{"formula": "LaYO4", "sg": "Cm", "xc": "GGA-PBEsol", "remark": "without LO-TO splitting", "ω_max(Γ) [1/cm]": 840}
{"formula": "Ir2CoAl", "sg": "P3m1", "xc": "MACE-MPA-0 (machine-learned potential)", "remark": "without LO-TO splitting", "ω_max(Γ) [1/cm]": 306}
{"formula": "TiNi3Al4", "sg": "I4/mmm", "xc": "GGA-PBEsol", "remark": "without LO-TO splitting", "ω_max(Γ) [1/cm]": 401}
{"formula": "Fe4Pt4Ni", "sg": "I4/mmm", "xc": "MACE-MPA-0 (machine-learned potential)", "remark": "without LO-TO splitting", "ω_max(Γ) [1/cm]": 213}